Crystal, Symmetry, Case, Method, Remark, Quadrupole coupling eQVzz/h of ⁴⁷Ti [MHz], Field-gradient asymmetry η
rutile titanium(IV) oxide, P4_2/mnm, "Mo_Ti, charge -1, spin 3/2, about D2h symmetry, nucleus: Ti with 6 O at 1.92 to 2.00 Å, 3.56 Å from the atom with the most spin, mean of 4 alike", HSE06, not checked against measurements, -12.2, 0.71